Task: estimate the LAK on r2SCAN geometries result for an O atom (bonded to 3 In and 1 Zn; 3.14 Å from the defect) at an O vacancy (charge 0; the missing O was bonded to 1 In and 2 Zn; nearest metals In at 1.7 Å, Zn at 1.7 Å, Zn at 2.6 Å, In at 3.5 Å and In at 3.6 Å) in amorphous indium zinc oxide with an atomic In:Zn ratio of 5:1 (remark: such values missed their lab check; a learned potential made the glass).
Answer: quadrupole coupling C_Q of ¹⁷O -1.78 MHz

Task: estimate the r2SCAN+rVV10 result for the 180° domain wall on (010) in polar orthorhombic (Pca21) ZrO2 (with the tetragonal pattern reversed and the polar layers shifted by half a cell, at -1% biaxial strain across the polar axis).
Answer: mean bond length of Zr (inside a domain) 2.151 Å, mean bond length of Zr (at the wall) 2.152 Å and mean bond length of Zr (at the moving wall's transition state) 2.225 Å

Task: estimate the ωB97M-V//ωB97X-D3(BJ) result for the gas-phase dissociative electron attachment e⁻ + SnMe3(NHMe) → SnMe3⁻ + NHMe (remark: not checked against measurements).
Answer: thermochemical threshold energy at 0 K 1.40 eV

Q: What does ωB97X-D3(BJ) give for gaseous La(vinyl)Cl2 (name: dichloro(vinyl)lanthanum)?
A: The zero-point energy is 1.145 eV, the lowest harmonic wavenumber is 39 cm-1 and the highest harmonic wavenumber is 3184 cm-1.

Q: What does r²SCAN give for vacant O site near the boundary between non-crystalline HfO<sub>2</sub> and non-crystalline InGaZnO<sub>4</sub> (mixed Ga/In/Zn coordination (1/2/1), 2.4 Å inside a-InGaZnO<sub>4</sub> from interface 1, E<sub>F</sub> at the top of the a-InGaZnO<sub>4</sub> valence band, μ set by molecular O<sub>2</sub>) (remark: one site in one model; includes a wider rearrangement of the stack; not checked against measurements)?
A: The formation energy (charge +1) is 2.03 eV and the formation energy (charge 0) is 3.56 eV.

Task: estimate the PBE0-D3(BJ) result for the gas-phase reaction SnH3(NiPr2) → SnH4 + iPrN=CMe2 (remark: not checked against measurements).
Answer: reaction enthalpy at 298 K 54.2 kJ/mol and reaction entropy at 298 K and 1 bar 162 J/(mol K)

Q: What does r2SCAN+rVV10 give for (Gd, Ta)-codoped t-ZrO<sub>2</sub> (P42/nmc) with dopants on 12.5% and 12.5% of cation sites, respectively (stress-free, Zr<sub>24</sub>Gd<sub>4</sub>Ta<sub>4</sub>O<sub>64</sub> SQS supercell, one configuration)?
A: The density is 6.925 g/cm³ and the effective polar phonon frequency is 239 cm-1.

In the lab, Ta (Im-3m) shows a = 3.303 Å (cubic).
Task: estimate the r²SCAN result for Ta (Im-3m).
Answer: lattice constant a 3.308 Å